Simulation summary

[PBEsol on r2SCAN+rVV10 geometries] freestanding (111)-oriented film of cubic HfO2 (P-43m, 4 cation layers thick), no adsorbates, symmetry imposed (remark: not checked against measurements; keeps its phase only while its symmetry is held): surface energy (mean of both faces) = 1.2 J/m2, energy relative to the bulk monoclinic (P21/c) phase = 562.9 meV per cation, magnitude of the difference between its faces' vacuum levels = 0.05 eV
[PBEsol + non-self-consistent spin-orbit coupling on rescaled r2SCAN geometries] tungsten carbide (P-6m2), free-standing (0001) slab, 4.97 nm thick,, thickness 35 atomic layers, two W-terminated surfaces, T = 300 K, I ∥ [11-20] (remark: not checked against measurements): ballistic conductance per width = 20.3 G₀/nm, ballistic conductance per cross-sectional area = 0.319 ×10¹⁵ S/m², ratio to the bulk's ballistic conductance per area = 1.07, ratio to the bulk's conductivity (at the same constant relaxation time) = 1.03
[r2SCAN+rVV10] polar Pca2₁ phase of ZrO2 with 3.12 cat.% Ba and compensating vacancies on 1.56% of O sites, (001)-oriented film at -3% biaxial strain, single Zr31BaO63 special quasirandom structure, lowest unconstrained polarization-switching path found for 32 formula units (remark: not checked against measurements; the path passes a structure below both polar states): switching barrier = 21.2 meV per formula unit
[LC-ωPBE-D3(BJ)/SMD//B3LYP-D4] the aqueous cleavage of the Si-C bond of SiF3-CH3 (a cluster model of a low-k organosilicate) by acid hydrolysis with H3O⁺, 3 further explicit waters, etchant at 1 mol/L, associative path (remark: this method missed its lab check; probably too high, as the hydronium must stay beside the bond): Gibbs energy of the fourth transition state relative to the separated reactants (Si-O forms, Si-C breaks and 3 H transfers, 25 °C) = 182.0 kJ/mol, Gibbs energy of the product complex relative to the separated reactants (25 °C) = -23.5 kJ/mol